Computed values

With DFT-r2SCAN, we obtain for the hafnium zirconium carbide HfZr2C3 [No. 71] (along: 0 0 1) an ideal tensile strength of 31.8 GPa and a tensile strain at the peak stress of 20 %.